clean Cu(111), ordered monolayer of the phosphonic acid C12H11O3P (R-PO(OH)2 → RPO3H* + ½ H2, R = biphenyl-4-yl), 4.55 molecules per nm², 2 per cell; optB88-vdW on rev-vdW-DF2 geometries (remark: not checked against measurements); per-molecule reaction energy ΔEr (from the uncoated surface and gaseous reactant, ΔEr < 0 favorable) -2.26 eV